Compound  Symmetry  System  Theory  Result
Ti4MoGeSi2  Imm2  -2.4% biaxial strain in the (001) plane  HSE06  DOS within ~0.2 eV of E_F 0.415 states/eV per atom; strain-induced change in total energy 10.23 meV atom⁻¹; ⟨σ_∥⟩ (tension positive) -4.753 GPa
InYZn  P-62m  -  PBEsol  DOS within ~0.2 eV of E_F 0.439 states/eV per atom